Formula & Space group & System & Functional & Ionisation energy [eV] \\
\hline
RbSnCl$_3$(1 0 0) surface & P2$_1$/m & d$_{slab}$ = 10.9 Å & DFT-r2SCAN & 6.21 \\
InAlS$_2$(0 1 0) surface & Ima2 & d$_{slab}$ = 13.5 Å & mBEEF & 5.18 \\